DFT results

Within r²SCAN, As4La5P2Y (space group C2/m, no. 12) is found to have a ρ of 5.600 g cm⁻³, an average nearest-neighbor distance ⟨d_NN⟩ of 3.002 Å, a lattice parameter a of 7.467 Å, a lattice constant b of 12.93 Å, a cell length c of 7.465 Å and a conventional unit cell angle β of 109.6 degrees.

HfPt4Se10 (space group P-3m1) was studied in GFN1-xTB (tight binding), where its DOS near E_F (about ±0.4 eV) equals 0.392 states/eV per atom.

Within r2SCANh, a neutral Hg-on-Se antisite in Hg4SSe2Te (space group I-42m) (32-atom cell) is found to have a calculated largest energy gap near the Fermi level of 0.354 eV.

CaO2 (space group Immm) was studied in GGA-PBEsol, where its volume per atom equals 12.5 Å3/atom.

Co2Cu6NiPt (space group Pm, no. 6) was studied in N12, where its net magnetic moment μ equals 0.29 μB/atom.

Ca2Pd3Sb2 (space group C2/m, no. 12) was studied in GGA-PBEsol, where its volume per atom equals 21.1 Å3/atom.

Within r2SCAN+D3(BJ)-ATM, Ag substituting for Mo in Mg2Mo3O8 (space group P63mc) (1 in 6) (remark: doubtful: this method may have relaxed the cell to another structure than the given one) is found to have a calculated largest energy gap near the Fermi level of 0.747 eV and a calculated energy gap between occupied and unoccupied states of 0.000 eV.

potassium phosphide (space group P63/mmc, no. 194) was studied in GGA-PBEsol, where its highest zone-center phonon frequency of the computed cell equals 171.2 cm^-1.

The (010) facet of AlGaIn2S6 (space group C2/c, no. 15) (slab thickness = 7.8 Å) was studied in GGA-PBEsol, where its calculated smallest direct gap equals 0.986 eV.

Within MACE-MPA-0 (machine-learned potential), the (100) surface of ZrIrSi (space group Pnma) (6.5 Å film) is found to have a surface energy γ of 2.33 J/m^2.

Within HSE, the (100) facet of Ni6SbTe2 (space group I4mm, no. 107) (slab thickness = 5.6 Å) is found to have a DOS near E_F (about ±0.2 eV) of 0.470 states/eV per atom.

As2Cu2Hf (space group P-3m1, no. 164) was studied in LDA, where its DOS near E_F (about ±0.4 eV) equals 0.214 states/eV per atom.